monoclinic hafnium oxide, substitutional Nb impurity at the Hf site adjacent to a substitutional La impurity at the Hf site, defect charge +1, electron spin 1/2, point symmetry ~C1; r2SCAN on HSE06 geometries; total spin population on the Hf atoms: -0.03 electrons; total spin population on the La atoms: 0.02 electrons; total spin population on the Nb atoms: 0.00 electrons; total spin population on the O atoms: 1.00 electrons
ordered Hf0.5Zr0.5O2 (space group #7), O monovacancy adjacent to a substitutional Sc impurity at the Hf site, polar orthorhombic, layer-by-layer Hf/Zr ordering on (001), defect charge 0, total spin 1/2, O site (nearest neighbors: 2 Hf + 1 Zr, avg. 2.11 Å), defect point group ≈ C1; PBEsol on HSE06 geometries; total spin population on the Hf atoms: 0.16 electrons; total spin population on the O atoms: 0.35 electrons; total spin population on the Sc atoms: 0.19 electrons; total spin population on the Zr atoms: 0.29 electrons